Formula  System  Method  Remark  Quadrupole coupling C_Q of ¹¹⁵In [MHz]
amorphous InGaZnO4 (cooled at 3 K/ps)  In atom (bonded to 5 O; to 6 O without the defect; 2.98 Å from the defect) at an O vacancy holding one H (charge +1; as H on metal; the missing O was bonded to 1 In, 1 Ga and 2 Zn; nearest metals Zn at 1.7 Å, Zn at 1.8 Å, Ga at 2.1 Å, In at 3.0 Å and Zn at 3.2 Å)  LAK on r2SCAN geometries  such values missed their lab check, which had only other elements; a learned potential made the glass; includes a lasting rearrangement of the glass  -303